Computed values

Q: What does r2SCAN meta-GGA give for Ag2Al3Sr (P6/mmm, no. 191)?
A: The magnetization M is 0.00 Bohr magnetons per atom.

Task: estimate the r²SCAN+rVV10 result for Hg2NpO4 (P-1, no. 2).
Answer: magnetization M 0.00 Bohr magnetons per atom

Task: estimate the r2SCAN meta-GGA result for BaMn2Sn2 (I4/mmm, no. 139).
Answer: magnetization M 0.00 Bohr magnetons per atom

Task: estimate the r²SCAN+D4 result for 1T-PtS2 (P-3m1).
Answer: magnetization M 0.00 Bohr magnetons per atom

Task: estimate the DFT (PBEsol) result for GePd4 (P-1, no. 2).
Answer: magnetization M 0.00 Bohr magnetons per atom

Q: What does r²SCAN+rVV10 give for MgHg4Te5 (P3m1)?
A: The magnetization M is 0.00 Bohr magnetons per atom.

Task: estimate the r2SCAN meta-GGA result for NbRh3Ta2 (Pmma, no. 51).
Answer: magnetization M 0.00 Bohr magnetons per atom

Task: estimate the r²SCAN+U+rVV10 result for CoPt3O6 (Cmmm).
Answer: magnetization M 0.00 Bohr magnetons per atom